Formula, Symmetry, System, Functional, Result
Ba5SbI4, "I4/m, #87", -, DFT (r2SCAN), root-mean-square Fermi velocity 6.09 10⁵ m/s; plasma frequency along a 3.26 eV; plasma frequency along b 3.26 eV; plasma frequency along c 3.83 eV
Tc2Fe3Ga3, Immm, -, DFT (r2SCAN), net moment 0.00 μB/atom
La3BiS6, R-3, -, r²SCAN+rVV10, density 4.62 g/cm³; energy above competing phases 77 meV/atom; cohesive energy 5.30 eV/atom
Cu2C6N5H4Br, "Cc, #9", -, hybrid DFT (HSE06), calculated least direct gap 2.56 eV
Ag2BeSiSe4, "I-4, #82", -, r²SCAN+rVV10, density 5.36 g/cm³; energy above competing phases 19 meV/atom; cohesive energy 3.70 eV/atom
Cr3Si, Pm-3n, (111) surface, DFT (r2SCAN), surface energy 2.45 J/m2
zinc hexafluorotitanate (ZnTiF6), "R-3, #148", (01-12) face, r²SCAN+U+rVV10, ionization energy 9.87 eV
kesterite-type copper magnesium tin selenide, -, wavelength: 230, hybrid DFT (HSE06), refractive index at 230 nm on HSE06's bands 2.61; birefringence at 230 nm on HSE06's bands 0.118
AgMn4Se8, "F-43m, #216", -, DFT (r2SCAN), free path beyond which half of the heat is carried at 300 K by the Boltzmann equation in r2SCAN 57.6 nm; share of the heat-carrying phonons' scattering that is by four-phonon collisions at 300 K by the Boltzmann equation in r2SCAN 7.5 %
MoGeSi, P4/nmm, -, DFT (r2SCAN), phonon-limited resistivity at 300 K 15.4 μΩ cm
CaLaN4, "C2, #5", -, DFT (r2SCAN), "resistivity at 300 K of a square wire 8 nm wide in r2SCAN, with any correction for spin-orbit coupling 31.3 μΩ cm; Drude lifetime of the electrons at 300 K in r2SCAN, with any correction for spin-orbit coupling 8.8 fs; phonon-limited resistivity at 77 K by Ziman's formula in r2SCAN, with any correction for spin-orbit coupling 2.61 μΩ cm; plasma energy in r2SCAN, with any correction for spin-orbit coupling 4.86 eV; rise of the phonon-limited resistivity with temperature at 300 K in r2SCAN, with any correction for spin-orbit coupling 0.404 % per K; ratio of the highest to the lowest resistivity by direction in r2SCAN, with any correction for spin-orbit coupling 3.72"
MgCoO2, P21/m, -, r²SCAN+U, free path beyond which half of the heat is carried at 300 K by the Boltzmann equation in r2SCAN+U 58.9 nm; share of the heat-carrying phonons' scattering that is by four-phonon collisions at 300 K by the Boltzmann equation in r2SCAN+U 5.0 %; rise in the lattice thermal conductivity in r2SCAN+U at 300 K with one isotope of each element 1.2 %